| Formula | System | Method | Remark | Fermi level above the amorphous InGaZnO4 VBM at which charge states +3 and +2 have equal formation energy [eV] |
|---|---|---|---|---|
| N on O's site with added F near the interface of amorphous SiO2 on amorphous InGaZnO4 | 6.5 Å into the amorphous InGaZnO4 from interface 1 | HISS | one site in one model; a metastable level in HSE06; the glass itself may hold the carrier; includes a wider rearrangement of the stack; an unsure charge correction; the same calculation in HSE06 missed its lab check | 3.19 |